| Crystal | Space group | Functional | Remark | Mixing enthalpy with respect to F-43m GaN and F-43m AlN [meV/atom] |
|---|---|---|---|---|
| Al3GaN4 | P-43m | r2SCAN meta-GGA | doubtful: it includes the strain energy of another functional's geometry | -0.205 |
| CuAu-ordered AlGaN2 | P-4m2 | DFT (PBE) | doubtful: it includes the strain energy of another functional's geometry | 1.994 |
| ordered Al<sub>0.25</sub>Ga<sub>0.75</sub>N | P-43m | PET-OMat-S (machine-learned potential) | - | 1.805 |
| ordered Al<sub>0.375</sub>Ga<sub>0.625</sub>N | I-4m2 | PET-MAD-S 1.6 (machine-learned potential) | - | -0.883 |